Computed values

[GGA-PBEsol] AlGa3N6Sc2 (P2/m, #10): lowest optical phonon at the zone centre (negative if imaginary) = 115.2 cm⁻¹, mean electronic relative permittivity = 8.874, long-wavelength refractive index (mean over directions) = 2.979
[r²SCAN] AsIn2Sb (P-4m2, #115), at a pressure of 4.5 GPa: lowest optical phonon at the zone centre (negative if imaginary) = 35.43 cm⁻¹
[DFT-LDA] Cd3SeTe2 (Imm2, #44): lowest optical phonon at the zone centre (negative if imaginary) = 34.46 cm⁻¹
[PBE+D3(BJ)] Ga2TeSe (R3m): lowest optical phonon at the zone centre (negative if imaginary) = 49.31 cm⁻¹
[r²SCAN] InAlSb2 (P3m1), -0.75% uniaxial strain along [11-20]: lowest optical phonon at the zone centre (negative if imaginary) = 39.57 cm⁻¹
[GGA-PBEsol] 2H-CuInO2 (P63/mmc, #194): lowest optical phonon at the zone centre (negative if imaginary) = 36.92 cm⁻¹
[GGA-PBEsol] calcite CaCO3 (R-3c), at 4 GPa: lowest optical phonon at the zone centre (negative if imaginary) = 68.36 cm⁻¹, mean electronic relative permittivity = 2.851, long-wavelength refractive index (mean over directions) = 1.688, birefringence (extraordinary less ordinary index) = -0.200; vs measured: CaCO3 (calcite, R-3c) at ambient pressure: electronic permittivity = 2.683 (in the basal plane, extrapolated from visible refractive index, refractive index dispersion), refractive index = 1.601 (at 589 nm, single value for anisotropic crystal), size of the birefringence = 0.172 (at 589 nm)
[MACE-MPA-0 (machine-learned potential)] BaGe2O6Sr (P4/mmm, #123): lowest optical phonon at the zone centre (negative if imaginary) = 117.5 cm⁻¹